Sc4Mg5In (C2/m)
functional: r2SCAN meta-GGA
ρλ along the worst axis: 22.6 ×10⁻¹⁶ Ω m²
current spin polarization: 2 %

SrIrSi3 (I4mm)
functional: r2SCAN meta-GGA
DOS at the Fermi level: 0.35 per eV per atom

HgCdAsBr (Pmma)
functional: r²SCAN+rVV10
pressure coefficient of the band gap dE_g/dP: 102 meV/GPa
calculated change in band gap per unit volumetric strain: -2.30 eV
calculated change in the smallest direct energy gap per unit volumetric strain: -2.07 eV
bulk modulus B: 22.6 GPa

C14H18N12O8Zn (P-1)
functional: r²SCAN+rVV10
cell volume per atom: 9.6 Å^3/atom

Ca4AgAl (P4/mmm)
functional: r2SCAN meta-GGA
cell volume per atom: 31.1 Å^3/atom

Ba2MgZn4Ge3 (P-4m2)
functional: r2SCAN meta-GGA
unscreened plasma energy of the conduction electrons: 3.29 eV
minimum principal-axis bare plasma energy ħω_p,min: 1.94 eV
lowest plasmon excitation energy: 12.05 eV
solar absorptivity of the opaque material: 47 %
luminous transmittance T_lum for a 10 nm thin film: 22 %
bandwidth of hyperbolic dispersion: 0.00 eV

Sr2CaPt4In3 (P-4m2)
functional: r2SCAN meta-GGA
real part of the relative permittivity at 633 nm: -5.9
ε_2 at 633 nm: 12

C4H10BaN8O6 (P-1)
functional: r²SCAN+rVV10
electron effective mass at 8° from [1−10]: 24 m0

B20 PdAl
functional: r2SCAN meta-GGA
real part of the relative permittivity at 633 nm: -3.6
ε_2 at 633 nm: 17

C3H12GaP (P21/m)
functional: HSE06 hybrid DFT
calculated bandgap energy: 6.12 eV

In2HfF11 (Ibam)
functional: r2SCAN meta-GGA
electron effective mass for density of states calculations: 13 m0
N_c at 300 K: 1.2e+21 cm^-3
energy offset of the next same-spin conduction band: 0.00 eV
separation between E_c↑ and E_c↓: 4.26 eV
effective mass of a hole (m*_h): 12 m0
valence band DOS mass: 5.7 m0

NaTbO2 (I41/amd)
functional: HSE06 hybrid DFT
remark: 4f levels left out
calculated minimum direct band gap: 5.64 eV

La2HgI6 (P-31m)
functional: r²SCAN+rVV10
CBM effective mass: 8.40 m0

V6MoFe (Cmmm)
functional: r2SCAN meta-GGA
average Bader volume per V atom: 11.9 Å³
average Bader volume per Mo atom: 18.2 Å³
average Bader volume per Fe atom: 15.6 Å³

KPbYCl6 (P-31c)
functional: r²SCAN+rVV10
average partial charge on potassium by Bader partitioning: 0.88 e
average partial charge on lead by Bader partitioning: 1.35 e
average partial charge on yttrium by Bader partitioning: 2.18 e
average partial charge on chlorine by Bader partitioning: -0.73 e

Sr6RhPd2 (P21/c)
functional: r2SCAN meta-GGA
plasma frequency: 2.14 eV
rms band velocity at the Fermi level: 3.26 ×10⁵ m/s
ρλ: 37.5 ×10⁻¹⁶ Ω m²
ω_p,min: 1.89 eV
largest principal plasma frequency: 2.39 eV
figure of merit ρλ along the optimal transport axis: 32.0 ×10⁻¹⁶ Ω m²